First-principles data

| Formula | Space group | Case | Theory | Remark | Result |
|---|---|---|---|---|---|
| bare W(110) | - | Mo(CO)6 adsorbed on a full inhibitor layer of butylphosphonic acid (bound by BuPO3H2 → PC4H10O3* + ½ H2; 5.4 per nm²), 1.48 nm² cell, gas at 10 Pa | transition-state theory on rev-vdW-DF2//r2SCAN+rVV10 | not checked against measurements; with estimated vibrations | log10 of the equilibrium fractional coverage by the intact molecule at 250 °C, ignoring reactions -9.2 |
| transition state in the aqueous cleavage of the Ge-Si bond of GeH-Si at a corner of a ten-atom cage cut from silicon and capped with H, as on a (111) face, with Si elsewhere (a cluster model of SiGe) by HF2⁻ | - | 3 further explicit waters, etchant at 1 mol/L, direct path with no adduct; at this point: Ge-F forms, Ge-Si breaks and H transfer | B3LYP-D4/C-PCM | - | length of the Ge–Si bond to the leaving group 3.526 Å; magnitude of the imaginary vibrational frequency 93 cm^-1; forming Ge–F bond distance 1.871 Å; angle between the incoming and leaving groups at the reaction center 173 degrees |
| the aqueous cleavage of the Si-N bond of Si(NH2)2(OH)-NHSiH3 (a cluster model of silicon nitride) by water (helped by H2PO4⁻) | - | 3 further explicit waters, etchant at 1 mol/L, associative path | B3LYP-D4/C-PCM | this method missed its lab check; probably overstates the barrier, as another protonated group would leave first; ωB97M-V's Si-N barriers are far below those from measured etch rates | increase in Gibbs energy at 25 °C across the pair of points setting the barrier in ωB97M-V 37.3 kJ mol⁻¹ |
| gas-phase dissociative ionization e⁻ + Ni(dmap)2 → Ni(dmap) + dmap⁺ (rearranged) + 2 e⁻ | - | dmap: 1-dimethylamino-2-propoxo | r2SCAN-D4//ωB97X-D3(BJ) | not checked against measurements | 0 K thermochemical limit for the reaction 9.65 eV |
| gas-phase dissociation SiH2(thf) → SiH2 + THF | - | thf: tetrahydrofuran | ωB97M-V//ωB97X-D3(BJ) | not checked against measurements | energy required to break the bond at T = 0 K 0.94 eV |
| amorphous indium gallium zinc oxide with an atomic ratio of In:Ga:Zn = 10:1:1 | - | hydroxyl's O at an O vacancy holding two H (charge +2) | LAK on r2SCAN geometries | such values missed their lab check; a learned potential made the glass | mean abs(C_Q) of ¹⁷O over 4 sites 5.44 MHz; smallest absolute ¹⁷O quadrupole coupling constant C_Q among 4 sites 2.51 MHz; largest absolute ¹⁷O quadrupole coupling constant C_Q among 4 sites 7.06 MHz; spread (1 s.d.) in the absolute value of the nuclear quadrupole coupling constant C_Q of ¹⁷O among 4 sites 2.11 MHz |
| NH₂/α-cristobalite SiO₂(101) with 4.9 Si–CH₃ nm⁻² | - | undissociated, 0.61 molecules/nm² | r2SCAN+rVV10 | not checked against measurements | Ead (negative values indicate attraction to the surface) -0.29 eV |
| the aqueous reaction Br2 + GeH2(GeH3)2 → HBr + GeHBr(GeH3)2 | - | undissociated molecules at 1 mol/L in pure water, no explicit solvent | ωB97M-V/SMD//B3LYP-D4 | checked against only a few measurements | ΔG_rxn at 25 °C -190.9 kJ mol⁻¹; electronic energy change of the reaction -194.0 kJ mol⁻¹ |
| elementary step CH₂CHCHCH₂* + * → CH₂CHCCH₂* + H* on Rh(211) | - | - | harmonic transition-state theory on optB88-vdW//rev-vdW-DF2 | the same calculation in rev-vdW-DF2 missed its lab check on barriers | log10 of the forward rate constant in s⁻¹ at 200 °C 3.0; log10 of the forward rate constant in s⁻¹ at 300 °C 4.7; log10 of the forward rate constant in s⁻¹ at 400 °C 5.9; log10 of the reverse rate constant in s⁻¹ at 300 °C, per site at unit coverages 8.6; log10 γ at 300 °C, γ = reaction probability per gas-surface collision 0.0 |
| tetragonal (P42/nmc) Hf0.5Zr0.5O2 with La on 6.25% of the cation sites, Ge on 3.12% of the cation sites and compensating vacancies on 1.56% of the O sites | - | stress-free, one quasi-random Zr15Hf14La2GeO63 cell | HSE06 hybrid DFT | not checked against measurements | shortest axis of the pseudocubic unit cell 5.111 Å; intermediate pseudocubic lattice constant 5.113 Å; longest pseudocubic lattice constant 5.194 Å |
| dissociative electron ionisation of an isolated CrOCl₄ molecule giving neutral CrOCl₃, Cl⁺ and 2 outgoing electrons | - | - | r2SCAN-D4//ωB97X-D3(BJ) | not checked against measurements | 0 K thermochemical limit for the reaction 13.79 eV |
| amorphous indium-zinc oxide (2:1 In:Zn) | - | O atom (neighbours Zn at 1.92 Å (which has 4 O), In at 2.04 Å (5 O), In at 2.09 Å (5 O); 3.88 Å from the defect) at an O vacancy holding one H (charge +1; as H on metal; the missing O was bonded to 3 In and 1 Zn; nearest metals Zn at 2.2 Å, In at 2.2 Å, In at 2.3 Å, In at 2.3 Å and Zn at 3.4 Å) | LAK ΔSCF on r2SCAN geometries | not checked against measurements; a learned potential made the glass; without the cell's charged background, about 0.2 eV higher per unit of positive charge | O 1s core-level binding energy shift relative to the O average in the defect-free film -0.27 eV |
| In6 cluster on H-terminated Si(111) (one H per top Si atom) | - | best structure from the search, no reaction with the substrate | HSE06+D3(BJ)//r2SCAN+rVV10 | the same calculation in r2SCAN+rVV10 missed its lab check; a larger cell may hold a lower, longer shape | per-atom atomisation energy of the adsorbed cluster into gas-phase atoms, leaving the clean slab 1.73 eV |
| H at an interstitial site in amorphous In-Ga-Zn oxide (In:Ga:Zn = 5:1:3 at. ratio) | - | - | HSE06 hybrid DFT | a learned potential made the glass; not checked against measurements; the RPA puts such levels lower in energy | standard deviation σ of the site-resolved (+1/-1) charge-state transition levels (hydride centers only at charge -1) 0.19 eV |
| monoclinic InGaZnO₄ (indium gallium zinc oxide) | P2/m, #10 | pair made of a Ga-site vacancy and Sn substituting for In, Ga and Zn ordered in rows, charge -1, spin 1/2, on the In site with 6 O at a mean 2.19 Å, about C1 symmetry, nucleus: O with 2 Ga at 1.91 Å and 1 Zn at 1.99 Å, 2.59 Å from the atom with the most spin | HSE06 hybrid DFT | - | spin-up minus spin-down p occupation in the atom's PAW sphere 0.034 electrons |
| Ru(0001) with a terrace Br coverage of 4.0 nm⁻² | - | etch step *RuBr + *Br → RuBr2(g) (the Ru is an adatom, and takes Br from the terrace), surface area of 1.01 nm² per cell | rev-vdW-DF2//r2SCAN+rVV10 | not checked against measurements; the open-shell product is less sure | energy change of reaction through to fully separated products 5.41 eV; product desorption energy 5.31 eV; desorption energy of the gaseous product relative to its most stable adsorbed state found 5.44 eV |
| a-Al₂O₃ with an OH site density of 7.2 sites/nm² | - | inhibitor layer of butyltrihydroxysilane (bound by Si(nBu)(OH)3 + OH* → SiC4H11O3* + H2O), A = 1.11 nm² per cell | optB88-vdW//r2SCAN+rVV10 | r2SCAN+rVV10 missed its lab check on layers' densities and losses; one patch of a glass that a learned potential made; sensitive to the site; the slab has a lower form | reaction energy per newly adsorbed molecule as the surface density rises from 0 to 0.9 molecules/nm² -1.53 eV; reaction energy per newly adsorbed molecule as the surface density rises from 0.9 to 1.8 molecules/nm² -1.12 eV; reaction energy per newly adsorbed molecule as the surface density rises from 1.8 to 2.7 molecules/nm² -1.20 eV; reaction energy per newly adsorbed molecule as the surface density rises from 2.7 to 3.6 molecules/nm² -1.15 eV; reaction energy per newly adsorbed molecule as the surface density rises from 3.6 to 4.5 molecules/nm² -0.10 eV |
| otherwise clean Si₀.₅Ge₀.₅(001)-(2×1) strained to the Si lattice constant (−2.0%) | - | reaction SiH2CH3* → SiH(CH3)* + H* (decomposition of an adsorbed fragment; the group's H moves to a surface Si atom that is three or more bonds from its site, and its Si atom bonds to a surface Ge atom that is two bonds from its site) at the two atoms of one dimer (Si-SiH2CH3 and Si-H), A = 2.36 nm² per surface cell | rev-vdW-DF2//r2SCAN+rVV10 | not checked against measurements; one random arrangement of the alloy | reaction energy for forming the product at the most favourable site found -0.31 eV |
| CHCO adsorbed on the Pt (111) facet | - | - | rev-vdW-DF2 | - | Bader charge on the adsorbate (net) -0.12 e; work function shift on adsorption at 1 adsorbate per 1.29 nm² 0.04 eV; maximum harmonic vibrational wavenumber of the adsorbate 2983 cm^-1 |
| surface-hydroxylated m-HfO₂(1̄11) (2.3 OH_t and 2.3 OH_br per nm²) | - | Si atom (in C8H11O2Si; bonded to 2 O and C, and to 2 O of the surface) of the adsorbed product of the step O-H* + SiPh(OMe)3 → O-SiPh(OMe)2* + MeOH, coverage 0.76 × 10¹⁴ cm⁻² | PBEsol ΔSCF on r2SCAN+rVV10 geometries | its lab check passed, but had no case like this; the product may have lower forms | Si 2p3/2 XPS binding energy referred to the vacuum level of the surface before adsorption and calibrated to a single measured peak 106.56 eV |
| the gas-phase dissociation GeMeI3⁻ → GeI3 + CH3⁻ | - | - | ωB97M-V//ωB97X-D3(BJ) | not checked against measurements | dissociation energy at 0 K 4.93 eV |
| β-trisilicon tetranitride | - | pair made of a N-site vacancy and P substituting for Si, charge -3, spin 1/2, on the N site with 3 Si at a mean 1.74 Å, about Cs symmetry, nucleus: Si with 4 N at 1.62 to 1.77 Å, 3.41 Å from the atom with the most spin | DD-PBE0 on HSE06 geometries | its atoms moved far from the named sites; the isotropic part lacks core polarization | ²⁹Si isotropic hf coupling (Axx + Ayy + Azz)/3 7.82 MHz; anisotropic ²⁹Si hyperfine constant b (A∥ = a + 2b) -0.40 MHz |
| bare RuAl(110) | - | intact adsorbed benzotriazole, coverage 1.00 per nm² | r2SCAN on r2SCAN+rVV10 geometries | - | work function Φ of the adsorbate/substrate system 3.95 eV |
| gaseous NiCl2(SMe2) | - | name: dichloro(dimethyl sulfide)nickel | ωB97X-D3(BJ) | - | Hirshfeld partial charge on nickel 0.29 e; Hirshfeld charge on each Cl atom -0.29 e; Hirshfeld charge on the dimethyl sulfide ligand 0.29 e; Hirshfeld Nα − Nβ for the Ni atom 1.64; Hirshfeld spin population per Cl atom 0.12; Hirshfeld spin population on the dimethyl sulfide ligand 0.12 |
| free-standing wurtzite (P6_3mc) ZnO(101̄0) slab with 6 cation layers | - | 2×1 cell, with 1 × (O replaced by 2 Cl) on each face per 34 Å² cell | r2SCAN+rVV10 | not checked against measurements | mean Bader charge of the cations in cation layer 1, counted inward from the surface and averaged over the two faces 1.24 e; mean Bader charge of the cations in cation layer 2, counted inward from the surface and averaged over the two faces 1.27 e; mean Bader charge of the cations in cation layer 3, counted inward from the surface and averaged over the two faces 1.27 e |
| aqueous [Sn(C₆H₆O₇)(OH)₂(H₂O)₂] complex | - | distorted octahedral, singlet, ligand bound by 1 alcohol O and 1 carboxyl O, protonated at carboxyl O ×2; ligand, in any protonation state: citrate | B3LYP-D4/C-PCM with no outer waters | - | bond length from Sn to the ligand's alcohol O 2.048 Å; Sn–O(carboxyl) bond length 2.111 Å; minimum tin–oxygen bond length to an OH ligand 1.999 Å; maximum Sn–O bond length to a hydroxide ligand 2.015 Å; shortest Sn–O(aqua) bond length 2.216 Å; longest Sn–water bond distance 2.221 Å |
| monoclinic (P21/c) ZrO2 with La on 12.5% of the cation sites and compensating vacancies on 3.12% of the O sites | - | clamped to the polar phase's (001) plane at +2% biaxial strain, in its own lowest orientation, one quasi-random Zr28La4O62 cell | DFT-LDA | not checked against measurements | shortest axis of the pseudocubic unit cell 5.178 Å; intermediate pseudocubic lattice constant 5.195 Å; longest pseudocubic lattice constant 5.308 Å |
| La-doped zinc-blende AlN (25% of cations replaced) | - | fully relaxed, single Al₃₆La₁₂N₄₈ SQS | DFT-LDA | not checked against measurements | energy relative to the wurtzite-type (B4) structure -81.0 meV per formula unit |
| amorphous indium gallium zinc oxide with an atomic ratio of In:Ga:Zn = 1:3:2 | - | O atom (of a hydroxyl; neighbours Zn at 1.99 Å (which has 4 O), Ga at 2.10 Å (5 O); H at 0.981 Å; 0.98 Å from the defect) at interstitial H (charge -1; as a hydroxyl; nearest metals Zn at 2.3 Å, Ga at 2.4 Å, Ga at 2.4 Å, In at 2.8 Å and In at 3.2 Å) | HSE06 ΔSCF on r2SCAN geometries | a learned potential made the glass; metals trap two of the electrons, and in HSE06 such forms are almost never as stable as charge +1; includes a lasting rearrangement of the glass; without the cell's charged background, about 0.2 eV higher per unit of positive charge | O 1s core-level binding energy shift relative to the O average in the defect-free film 1.25 eV |
| W native oxide, modeled as a-WO₃ with 4.1 OH/nm² | - | reaction Mo(NtBu)2(NMe2)2 → Mo(NtBu)2(NMe2)* + NMe2* (Mo(NtBu)2(NMe2)2 = bis(tert-butylimido)bis(dimethylamido)molybdenum), A = 1.46 nm² per cell | optB88-vdW//r2SCAN+rVV10 | not checked against measurements; one patch of a glass that a learned potential made | reaction energy to the adsorbed products, relative to the separated reactants -1.64 eV |
| bilayer PtS₂ stacked AbC AcB with one layer rotated in plane by 180° | - | site order bottom to top, uppercase = anion, E_ext = D/ε0 along +z (up), fixed ions | HSE06 on r2SCAN+rVV10 geometries | not checked against measurements | theoretical electronic band gap with a field of -2 V/nm applied 1.904 eV; theoretical electronic band gap with a field of 0 V/nm applied 1.944 eV; theoretical electronic band gap with a field of 2 V/nm applied 1.944 eV |
| bare Cu(111) | - | reaction EtOH → C2H5O* + H* (by C-H scission; EtOH = ethanol), 0.88 nm² cell | optB88-vdW//r2SCAN+rVV10 | not checked against measurements | reaction energy from the separated reactants to the adsorbed products, with the surface annealed 0.48 eV |